{"compound": "α-cristobalite SiO2(101) surface with 4.9 single silanol groups per nm²", "system": "band of the Hf-O stretch of OH bonded to Hf (mixed with the bend of OH bonded to Hf; the 2nd highest in wavenumber of 3 such; one mode per cell) at the reacting site before the step Hf-O-H* + AlMe3 → Hf-O-AlMe2* + CH4 (earlier: HfCl4 binds at O-H and loses Cl as HCl, then H2O replaces the grafted group's Cl with OH, releasing HCl (three times)), slab model with a cell area of 1.6 nm²", "method": "DFT (PBEsol)", "remark": "not checked against measurements; less sure, as it couples to atoms that were held; rough, from few k-points", "infrared intensity (per cell, summed over both in-plane directions) [km/mol]": 86}